First-principles data

Calculations on C₉H₃BrOS₂ (space group P-1) with r2SCAN+rVV10 yield an electron effective mass me* (4° off the b-axis) of 5.2 m₀, an electron eff. mass (13° off the (100) normal) of 16 m₀ and an electron m* at 6° relative to the a–b plane normal of 33 m₀.
Calculations on ordered Cs₀.₅K₀.₅Cl (space group R-3m) with r2SCAN+rVV10 yield an electron effective mass in the ab plane of 0.43 m₀ and an electron m* (∥ c) of 0.47 m₀.
With r2SCAN+U+rVV10, we obtain for H₃O₅V₂ (space group Cm) an electron effective mass along the b axis of 3.0 m₀ and a me* (17° from [101]) of 17 m₀.
With r2SCAN+rVV10, we obtain for Bi₂GeSe₄ (space group R-3m) an electron effective mass in the ab plane of 0.15 m₀ and an electron m* (∥ c) of 0.89 m₀.